First-principles data

| compound | symmetry | system | theory | work function φ [eV] |
|---|---|---|---|---|
| RuRhNi2 (100) surface | #119 | 3.6 Å thin film | GGA-PBEsol | 5.16 |
| NbWSi2C4 | P3m1 | (11-20) surface, 7.8 Å film | HISS | 4.16 |